Computed values

r2SCAN run on zirconium(IV) carbide (ZrC) [Fm-3m, No. 225], interstitial oxygen, ground-state site, kick-out geometry with O on the C site, O neighbors: 6 Zr and 1 C, matrix C shifted off-lattice finished: ħω_min of the three O normal modes (frozen host) = 40 meV, O vibrational energy ħω (middle of three modes, frozen host lattice) = 43 meV, highest O vibrational frequency ħω in the rigid-lattice approximation = 43 meV
r2SCAN run on cubic boron monoarsenide [F-43m, No. 216], pair made of a carbon-for-arsenic substitution and a carbon-for-arsenic substitution, charge 0, Cs symmetry, local vibrational mode: the 9th highest of 12 found about its light atoms, in a phonon gap (remark: the structure may be metastable in r2SCAN; further local modes may be missing) finished: deviation of the vibration direction from ⟨100⟩ for the defect's C with the longer nearest-B distance = 27 deg
rev-vdW-DF2 run on the reaction CHC(O)CO* → CHC(C)O* + O* on Ir(100) (remark: not checked against measurements) finished: reaction energy relative to isolated adsorbed species, without coadsorbate interactions = -0.02 eV
r²SCAN+rVV10 with HSE06 band edges + a hydrogenic model with r²SCAN's band mass run on rhombohedral Bi2Se3 [R-3m], F on Se's site, on the 6c site with 3 Bi neighbours at a mean 2.85 Å, in the growth that favours it most, with chemical potentials relative to the elements of -3.57 eV for F and -0.73 eV for Se (remark: not checked against measurements) finished: charge-state 0 formation energy (E_F at the VB maximum) = 1.01 eV
LAK on r²SCAN geometries run on amorphous Ga-Zn oxide (Ga:Zn = 2:1), metal with the most spin at an O vacancy holding one H (charge 0; with one electron trapped on metals) (remark: not checked against measurements; a learned potential made the glass; the isotropic part lacks core polarization; such forms are almost never the stable ones; some sites may ionize in a larger cell; some sites aren't minima in HSE06) finished: isotropic ⁶⁹Ga hyperfine coupling, mean over 25 sites where that is Ga = 2650 MHz, minimum ⁶⁹Ga A_iso over 25 sites where that is Ga = 1044 MHz, maximum Fermi contact coupling A_iso of ⁶⁹Ga over the 25 sites where that is Ga = 4285 MHz, 1σ scatter of the gallium-69 isotropic hyperfine interaction over 25 sites where that metal is Ga = 961 MHz
r²SCAN+rVV10 run on bare GaN(10-10), surface Ga atom (bonded to 3 N, and to F of the adsorbate; 0.1 Å below the adsorbate-free surface's top heavy atom) beside intact adsorbed MoF6, coverage 1.01 per nm² finished: distance from Ga to its nearest bonded N neighbour = 1.84 Å, longest Ga–N bond = 1.94 Å, gallium–fluorine bond distance to the adsorbate = 1.95 Å
HSE06 run on monoclinic ZrO2 [P21/c], C on O's site next to Ti on Zr's site, charge -1, spin 1/2, on the O site with 4 Zr at a mean 2.21 Å, about C1 symmetry, nucleus: Zr with 6 O at 2.04 to 2.32 Å and 1 C at 2.26 Å, 2.26 Å from the atom with the most spin (remark: hardly checked against measurements for such a metal; this charge is never the stable one; the isotropic part is numerically unsure by about 3 MHz; the isotropic part lacks core polarization) finished: isotropic component of the ⁹¹Zr hyperfine tensor = -24.9 MHz
PBEsol ΔSCF on r²SCAN+rVV10 geometries run on clean NiSi(010) surface (indexed in Pnma with b as the shortest axis), C atom (bonded to H and 2 C, and to Si of the surface) of intact adsorbed CoCp2, coverage 0.89 × 10¹⁴ cm⁻² (remark: not checked against measurements; the thin slab distorts; the surface is metastable, as it has a lower form; partly dissociated, with a bond stretched by over 18%; a bond of the surface opens) finished: work-function-corrected C 1s binding energy shift vs. C with 4 bonded H neighbours in CH4 vapour (Φ of the adsorbate-free surface added) = -1.75 eV
PBEsol run on Ti occupying Ru sites at the coincidence-lattice interface of RuAl(110) against Si-terminated SiC(111) of the 3C polytype, 1 solute per 1.64 nm², 13:20 surface unit cell match, twist angle 16.1°, SiC strain 0.8% and -1.3% (remark: the same calculation in r2SCAN missed its lab check; an idealized interface, with no sites tried inside the SiC) finished: Rice-Wang change in cleavage work per impurity atom (negative when embrittling), impurity left on the RuAl side of the cleaved interface = -0.43 eV
ωB97M-V/SMD//B3LYP-D4 run on the aqueous oxidation of the Ga-P bond of Ga(OH)2(H2O)-PH2 (a cluster model of GaP) by H2O2 with H3O⁺, 3 further explicit waters, etchant at 1 mol/L, its parts already together, multistep oxidation (remark: this method missed its lab check; includes the metal's uptake of water; the metal may hold too few waters) finished: electronic energy of the first transition state relative to the separated reactants (3 H transfers) = -26.9 kJ/mol, electronic energy of the first intermediate relative to the separated reactants (with the bond whole and no new group other than water on the metal) = -81.3 kJ/mol, electronic energy of the second transition state relative to the separated reactants (Ga-O forms and 2 H transfers) = -23.3 kJ/mol, electronic energy of the second intermediate (bond intact, new non-water ligand on the metal) relative to separated reactants = -83.2 kJ/mol
PBEsol ΔSCF on r²SCAN+rVV10 geometries run on α-cristobalite SiO2(101) with 4.9 NH2 per nm², Br atom (no bond to the surface; accepting 2 H bonds from N) of reacted HBr (split into Br (with no bond to the surface) and H (on N)), coverage 0.61 per nm² (remark: its lab check passed, but had no case like this; one of several forms of this termination; the surface is metastable, as it has a lower form; other products may be lower) finished: Br 3d5/2 core ionization energy (relative to the vacuum level of the surface with no adsorbate, calibrated using one experimental peak) = 71.54 eV
optB88-vdW on rev-vdW-DF2 geometries run on bare Cu(110), ordered monolayer of the phosphonic acid C12H27O3P (R-PO(OH)2 → RPO3H* + ½ H2, R = dodecyl), 4.46 molecules per nm², 2 per cell (remark: not checked against measurements; noisy by about 0.05 eV) finished: surface work function prior to functionalisation = 4.75 eV
transition-state theory on RPBE//r²SCAN+rVV10 run on otherwise bare InN(10-10), reaction CH3* + H* → CH4(g) (recombinative desorption) at two top atoms that face each other across a trough (In-CH3 and N-H), in-plane supercell area 1.61 nm² (remark: r2SCAN+rVV10 missed its lab check on barriers) finished: decadic logarithm of the kinetic constant for passing over the barrier, k in s⁻¹, at 400 °C = 1.5, decadic logarithm of the kinetic constant for passing over the barrier, k in s⁻¹, at 550 °C = 3.6, decadic logarithm of the kinetic constant for passing over the barrier, k in s⁻¹, at 700 °C = 5.1
r²SCAN on HSE06 geometries run on cubic diindium trioxide, silver-for-indium substitution, charge -1, spin 1/2, on the In site with 6 O at a mean 2.19 Å, about C2 symmetry, nucleus: O with 1 Ag at 2.12 Å and 3 In at 2.15 to 2.20 Å, 2.12 Å from the atom with the most spin, mean of 2 alike finished: spin density integrated over the atom's Voronoi cell = 0.141 electrons
r²SCAN with half a core hole run on a-In–Ga–Zn–O with cation ratio In:Ga:Zn = 3:2:1, O atom (neighbours Ga at 1.86 Å (which has 4 O), In at 2.11 Å (5 O), In at 2.20 Å (6 O)), melt-quench model no. 5, without defects, 1 eV smearing, energy calibration from the experimental ZnO peak position (remark: such values missed their lab check; a learned potential made the glass) finished: photon energy at which the O K-edge absorption cross section first reaches 0.25 Mb = 531.77 eV, centroid energy of the O K-edge absorption spectrum between 528 and 548 eV = 538.46 eV, position of the 1st of 4 absorption peaks at the O K edge = 534.2 eV, hν at the 2nd of 4 O K-edge absorption maxima = 536.8 eV, energy of the 3rd of 4 peaks in the O K-edge XAS spectrum = 541.6 eV, O K-edge XAS peak position (4th of 4 peaks) = 544.0 eV
HISS run on O-site F dopant in low-density a-InGaZnO4 (5.53 g/cc), on O site, pre-defect bond distances 1.98 Å to Zn and 2.15/2.40/2.40 Å to In (remark: a learned potential made the glass; not checked against measurements; one site in one model) finished: Fermi level, counted upwards from the conduction band minimum, at which the ion takes two electrons and parts into a neutral O vacancy and a distant ion (charge +1) = 0.20 eV
r²SCAN+rVV10 run on clean Ta(110), reaction Et* → CH2=CH2* + H* (ligand's decomposition on a metal; following C2H6 → Et* + H), in-plane supercell area 1.23 nm² finished: ZPVE correction to the activation barrier = -0.14 eV, zero-point energy correction to the reaction energy = -0.12 eV
PBEsol on HSE06 geometries run on zircon-type hafnium(IV) silicate, pair made of an aluminum-for-silicon substitution and a silicon antisite on the hafnium site, charge 0, spin 1/2, about C1 symmetry, nucleus: Si with 4 O at 1.57 to 1.64 Å, 2.77 Å from the atom with the most spin (remark: a lower, rearranged state exists) finished: spin density integrated over the atom's Voronoi cell = -0.001 electrons
r2SCAN run on 4H-carborundum [P63mc, No. 186], pair made of a carbon antisite on the silicon site and a magnesium-for-silicon substitution, one Si(h) and one Si(k) site, total magnetic moment 2 μB in charge state 0 and 1 μB in charge state -1, metastable configuration for charge -1 (remark: the spin is unsure; such barriers missed their lab check, and real ones can be far lower) finished: classical hole-capture energy barrier from the crossing of the configuration-coordinate curves, initial charge -1 = 0.13 eV, Marcus barrier for valence-band hole capture by the -1 charge state = 0.07 eV
r²SCAN+rVV10 run on β-Si3N4(10-10) with 4.5 NH2 and 4.5 NH per nm², after adsorbing 0.8 HF per nm², reaction HF(g) → HF(surface, split or whole), 1.32 nm² slab cell (remark: not checked against measurements) finished: mean energy change of the reaction on going from zero to this coverage = -1.59 eV
r²SCAN+rVV10 run on free-standing Hf0.5Zr0.5O2 slab (parent phase: polar orthorhombic Pca21, orientation: (101), cation layers: 8), polar direction c, Hf/Zr/Hf/Zr plane sequence, each surface loses 2 O per 37 Å² cell and gains 2 F per O lost (remark: not checked against measurements; includes the effect of the field from its faces' net charge; it may have no barrier to the lower form; only metastable) finished: excess energy normalised to surface area, averaged over both sides, taking the crystal and free HF and H2O at 0 K as zero = -0.171 J/m2, energy above the monoclinic bulk (space group P21/c), with HF and H2O referenced to the free molecules at 0 K = -10.5 meV per cation, energy relative to the most stable structure found for this film = 49 meV per cation
RPBE//rev-vdW-DF2 run on H2O(ads) → OH(ads) + H(ads) on acetylacetonate-covered Ru(0001) (2.5 ligands/nm²), 1.59 nm² cell, acac: acetylacetonate (remark: any barrier to entering the layer is left out) finished: E_a,app (from the gas-phase reactant) = 0.65 eV
PBEsol on HSE06 geometries run on cubic Y2O3 [Ia-3], Fe on Y's site, charge +1, spin 2, on the Y site with 6 O at a mean 2.28 Å, about Ci symmetry, nucleus: Fe with 6 O at 1.94 to 2.26 Å, part of the defect and with the most spin finished: spin density integrated over the atom's Voronoi cell = 3.294 electrons
r2SCAN run on Mo [Im-3m], cleavage through a sheet of Mg on Mo sites in the (100) plane, 2.52 Mg per nm² or 1 per 4 primitive cells of the plane, neutral cell, cut between atomic planes 1.58 Å apart, with Mg on the relaxed surface after cleaving (remark: r2SCAN probably overstates the clean faces' magnetism) finished: WF (of the face with Mg) = 3.7 eV
r²SCAN molecular dynamics run on Si0.5Ge0.5(100)-(2×1) with one H per dimer atom and 6.5 F per nm² substituted for H, recoil ejection of F from the surface, kick along the outward normal to the F atom, which has 1 F-Si bond to the surface and is outermost, 1.22 nm² cell at 0 K, one trajectory after a recoil of 4.745 eV, the departing fragment being the kicked atoms with any ligands that hung on them, less any that have broken away (remark: may be off, as the trajectory didn't conserve energy well) finished: normal kinetic energy of the departing fragment at 8.13 fs = 3.43 eV, normal kinetic energy of the departing fragment at 18.5 fs = 1.36 eV, normal kinetic energy of the departing fragment at 51.68 fs = 1.12 eV, normal kinetic energy of the departing fragment at 102.69 fs = 0.30 eV
RPBE//rev-vdW-DF2 run on AlH(CH3)2 on the Al-terminated (110) surface of Al3Ta precovered with 17.2 F/nm², slab cell with a surface area of 1.4 nm² (remark: the same calculation in rev-vdW-DF2 missed its lab check on clean surfaces; the surface itself rearranges; an adsorbed state may be short-lived; it may split as it lands; the layer has a lower arrangement that the search missed; may include a further rebuilding of the surface; the layer is metastable) finished: adsorption energy (negative values indicate binding) = 0.19 eV
LAK on r²SCAN geometries run on amorphous In-Zn oxide (In:Zn = 5:1), O atom (bonded to 3 In and 1 Zn; 3.03 Å from the defect) at an O vacancy (charge 0; the missing O was bonded to 1 In and 2 Zn; nearest metals Zn at 1.6 Å, Zn at 1.6 Å, In at 1.8 Å, In at 3.1 Å and In at 3.6 Å) (remark: such values missed their lab check; a learned potential made the glass; the sign means little, as η is near 1) finished: ¹⁷O quadrupole coupling constant (C_Q) = 1.18 MHz
ωB97X-D3(BJ) run on gas-phase reaction Pt(CH2CHCH2)2 + CH3CH2OH → Pt(CH2CHCH2)(CH3CH2O) + CH3CHCH2 finished: ΔS_r(T = 298 K, P = 1 bar) = 25.6 J/(mol K), vibrational zero-point term in Δ_rH = -1.7 kJ/mol
PBEsol on r²SCAN geometries run on titanium diboride (TiB2) [P6/mmm, No. 191], calcium-for-titanium substitution, chemical-potential range limited by precipitation of the pure elements or by vacancies forming spontaneously, without other compounds as competing phases (remark: not checked against measurements; may not be converged with the cell's size) finished: heat of solution of bulk calcium at the Ti-rich limit = 4.09 eV, heat of solution of bulk calcium at the B-rich limit = 0.70 eV
r2SCAN run on a-In–Ga–Zn–O with cation ratio In:Ga:Zn = 1:3:2, Ga atom (bonded to 4 O; 3.56 Å from the defect) at an O vacancy with one H 2.1 Å away (charge -1; as H on metal; the missing O was bonded to 1 In, 1 Ga and 1 Zn; the metals nearest to the vacant site are Zn at 1.5 Å, Ga at 1.6 Å, In at 2.4 Å, Ga at 3.1 Å and Zn at 3.3 Å) (remark: not checked against measurements; a learned potential made the glass; the structure isn't a minimum in HSE06; metals trap two of the electrons, and in HSE06 such forms are almost never as stable as charge +1; without the cell's charged background, about 0.2 eV higher per unit of positive charge; with the core hole its sign may differ) finished: initial-state ΔBE(Ga 1s) vs. the Ga mean in the defect-free film = 0.17 eV, initial-state gallium 1s core-electron binding energy minus that of the same atom without the defect = 0.04 eV
r²SCAN+rVV10 run on (Lu, H) co-doped anatase TiO2 (1 Lu_Ti + 1 H_i in 16 f.u.), most stable configuration found, fully relaxed, Pm symmetry, ideal anatase axes, a ≤ b (remark: not checked against measurements) finished: unit-cell dimension a = 3.793 Å, unit-cell edge length b = 3.796 Å, unit-cell dimension c = 9.661 Å, cell volume per formula unit = 34.77 Å³, maximum absolute deviation of the lattice angles α, β, γ from 90° = 0.3 deg
r2SCAN run on a-In–Ga–Zn–O with cation ratio In:Ga:Zn = 1:2:1, O atom (bonded to 2 In and 1 Ga; 1.85 Å from the defect) at interstitial H (charge +1; as a hydroxyl; nearest metals Ga at 2.3 Å, Ga at 2.4 Å, In at 2.8 Å, Ga at 2.9 Å and In at 3.0 Å) (remark: such values missed their lab check; a learned potential made the glass; includes a lasting rearrangement of the glass; the sign means little, as η is near 1) finished: ¹⁷O quadrupole coupling constant (C_Q) = -4.36 MHz, quadrupolar asymmetry parameter η_Q = 0.96